Calculated properties

Sn$_2$Ge$_3$Si$_7$ [Pm, #6], neutral silicon-on-tin antisite (next to 4 Si), 24-atom cell, from the pure elements | mBEEF (remark: doubtful: it includes the strain energy of another functional's geometry) | defect formation energy -0.30 eV
MgZn3S2Te2 [Pm], neutral Mg-on-Zn antisite (site 1 of 3), 32-atom cell, from the pure elements | r2SCAN+D3(BJ)-ATM | defect formation energy -0.99 eV